crystal; symmetry; system; theory; remark; result
(110) surface of PtAl2 in the fluorite structure after adsorption of one C atom per simulation cell; -; 148 Å² surface cell; LAK + Boltzmann transport; the same calculation in r2SCAN missed its lab check on pure metals; "diffuseness 1 - p of electron scattering (share of drift momentum lost, 0 if specular) 0.638; added resistivity times thickness per surface of a thick film (averaged over current directions) 9.30 μΩ cm nm; added resistivity times thickness per surface of a thick film (current along [1-10]) 9.16 μΩ cm nm; added resistivity times thickness per surface of a thick film (current along [001]) 9.43 μΩ cm nm; diffuse-scattering cross-section per defect 41.9 Å²; rise in resistivity times thickness over the clean surface's, scaled to one defect per nm² 6.10 μΩ cm nm"
amorphous SiO2 surface with an OH density of 4.1 nm⁻²; -; "reaction [CH3O3S]* + Ru(EtCp)2 → EtCp* + [CH3O3S]Ru(EtCp) (Ru(EtCp)2 = bis(ethylcyclopentadienyl)ruthenium) at a full inhibitor layer of methanesulfonic acid (bound by MeSO3H + OH* → CH3SO3* + H2O; 3.4 per nm²), 1.45 nm² cell"; optB88-vdW//r2SCAN+rVV10; "not checked against measurements; one patch of a glass that a learned potential made; the slab has a lower form"; "reaction energy (from the separated reactants to the adsorbed products) 1.54 eV; reaction energy (from the separated reactants to the separated products) 2.52 eV"
SiI4 on the bare tungsten (110) surface; -; coverage 0.88 per nm², reacted: split into Si (on W) and 4 × I (on W), 4 I-Si bonds opened; vdW-DF2; -; shortest bond from adsorbate Si to surface W 2.49 Å
otherwise clean Si0.75Ge0.25(001)-2×1, strained to the lattice of Si (−1.0%); -; reaction Cl* + H* → HCl(g) (recombinative desorption) at the two atoms of one dimer (Si-Cl and Ge-H), 2.36 nm² cell; r2SCAN+rVV10; one random arrangement of the alloy; zero-point correction to the reaction energy (to the separated products) -0.07 eV
an O vacancy in amorphous InGaZnO4 of low density (4.75 g/cm³); -; 168-atom sample no. 8; r2SCAN + transition-state theory; "a learned potential made the glass; not checked against measurements; corrected for the glass's own relaxation; a lower path may be missing"; "log10 of the defect's diffusivity in cm²/s (at 100 °C, Fermi level at the conduction band minimum, with trapping at charge 0) -23.1; log10 of the defect's diffusivity in cm²/s (at 200 °C, Fermi level at the conduction band minimum, with trapping at charge 0) -18.7; log10 of the defect's diffusivity in cm²/s (at 300 °C, Fermi level at the conduction band minimum, with trapping at charge 0) -15.9; log10 of the defect's diffusivity in cm²/s (at 400 °C, Fermi level at the conduction band minimum, with trapping at charge 0) -13.8"
non-crystalline In–Ga–Zn oxide with [In]:[Ga]:[Zn] = 3:1:2; -; "In atom (bonded to 6 O; 2.59 Å from the defect) at an O vacancy holding one H (charge +1; as H on metal; the missing O was bonded to 3 In and 1 Zn; nearest metals Zn at 1.8 Å, In at 2.1 Å, In at 2.5 Å, In at 2.6 Å and Zn at 3.6 Å)"; LAK on r2SCAN geometries; "such values missed their lab check, which had only other elements; a learned potential made the glass"; quadrupole coupling C_Q of ¹¹⁵In -208 MHz
nickel monosilicide (NiSi); Pnma, #62; randomly placed interstitial C atoms, 12.0 per 100 lattice sites, begun on the site that a learned potential chose, atoms at rest, averaged over directions; LDA + Kubo-Greenwood on PBEsol geometries; "not checked against measurements; the interstitials may not be on their most stable site; another site could change it twofold or more; the lattice partly rebuilt itself on relaxing; a cell changed shape, which a film might not allow"; "residual resistivity 197 μΩ cm; residual resistivity per defect concentration 16 μΩ cm per % of sites"
gas-phase reaction Se(NEtMe)2 → SeH(NEtMe) + MeN=CHMe; -; -; ωB97M(2)//PBE0-D3(BJ); not checked against measurements; reaction enthalpy at 298 K 35.3 kJ/mol
m-zirconium dioxide; -; silicon incorporated on the zirconium sublattice paired with the hydrogen interstitial, charge -1, C1 symmetry, local vibrational mode: the highest of 6, mainly a stretch of Si-H; RPBE at r2SCAN's lattice; -; harmonic wavenumber 2654 cm-1
molybdenum monocarbide (MoC); P-6m2, #187; cobalt diffusion via vacancies, on C's site, paired with a vacancy of C; r2SCAN; -; "Bader charge of Co (at the transition state) -0.50 e; magnetic moment of Co (at the transition state) 0.0 μB; relaxation volume (at the transition state) 9.4 Å³; shortest Co-Mo distance (at the transition state) 2.26 Å; shortest Co-C distance (at the transition state) 2.84 Å"
C at the Σ7 (321)[-111] symmetric tilt grain boundary in fcc Cu; -; most stable interstitial site, one solute atom per 0.96 nm²; r2SCAN; this method missed its lab check; segregation energy from an interstitial site in bulk Cu (negative if bound) -0.70 eV
(000-1) face of 4H-SiC terminated by hydrogen; -; neutral Ge atom on Si's site, 0.98 nm² cell; r2SCAN+rVV10; -; "mean length of the Ge atom's bonds to the host (in the second atomic layer) 1.95 Å; mean length of the Ge atom's bonds to the host (in the fourth atomic layer) 1.95 Å; mean length of the Ge atom's bonds to the host (in the sixth atomic layer) 1.95 Å"
gas-phase ion-pair formation e⁻ + GaMe(OMe)2 → Ga(OMe)2⁺ + CH3⁻ + e⁻; -; -; B2GP-PLYP-D3(BJ)//ωB97X-D3(BJ); not checked against measurements; thermochemical threshold energy at 0 K 10.55 eV
mixed H/I-terminated Si(100)-(2×1), made from the one-H-per-dimer-atom surface by replacing 1.7 H per nm² with I; -; reaction H(surface) + 1/2 I2(g) → I(surface) + 1/2 H2(g), 1.18 nm² cell; rev-vdW-DF2//r2SCAN+rVV10; r2SCAN+rVV10 missed its lab check on metals; mean reaction energy (from zero up to this coverage) -0.97 eV
8-formula-unit CaTiO3 perovskite supercell with 3 Hf substituted for Ti; -; one quasi-random cell, stress-free, space group P1, pseudocubic axes a ≤ b ≤ c; PBEsol; not checked against measurements; "lattice constant a 3.868 Å; lattice constant b 3.877 Å; lattice constant c 3.879 Å; volume per formula unit 58.16 Å³; mean bond angle at the anions that join octahedra 150.1 degrees; largest deviation of a cell angle from 90° 1.6 degrees"
a-SiCN:H with 21 at.% H (modeled as Si46N32C26H28); -; one H2O molecule, at one cell's lowest site, centred 2.14 Å from the nearest atom of the undisturbed glass, closest contact H to N 2.00 Å; r2SCAN on r2SCAN+rVV10 geometries; "not checked against measurements; the glass is a bond-switching model; for the intact gas, which may also react with the glass"; solution energy (from the free gas, negative if bound) -0.54 eV